DFT results

Within DFT-r2SCAN, a Si atom occupying a Zn lattice site in wurtzite ZnO (charge +2, atom: O with 1 Si at 1.66 Å and 3 Zn at 2.14 to 2.15 Å, 1.7 Å from the defect) is found to have a ground-state Bader charge of O of -1.49 e and a Δq_Bader(O) relative to the pristine bulk of -0.22 e.

Within DFT-r2SCAN, H at an interstitial site adjacent to an O monovacancy in baddeleyite (ZrO2) (charge +1, on the O site with 3 Zr at 2.05 to 2.16 Å, atom: O with 4 Zr at 2.14 to 2.33 Å, 2.4 Å from the defect) (remark: the H fills the vacancy) is found to have a ground-state Bader charge of O of -1.36 e and a Δq_Bader(O) relative to the pristine bulk of 0.00 e.